compound, symmetry, system, method, remark, E_form [eV]
orthorhombic Ca2PdCuAl4, Amm2, "neutral missing calcium atom (next to 10 Al and 3 Pd), vs. pure elements, 32 atoms/cell", DFT (r2SCAN), -, 2.66
triclinic Mg10LaPd2, P-1, "neutral missing palladium atom, vs. pure elements, 26 atoms/cell", mBEEF, doubtful: it includes the strain energy of another functional's geometry, 2.78
rhombohedral Hf6TiN7, R-3, "neutral titanium on the hafnium site, vs. pure elements, 28 atoms/cell", PET-OMAD-S (machine-learned potential), -, 0.05
triclinic Ba2GaAsO, P-1, "neutral missing arsenic atom, vs. pure elements, 30 atoms/cell", SCAN, doubtful: it includes the strain energy of another functional's geometry, 3.12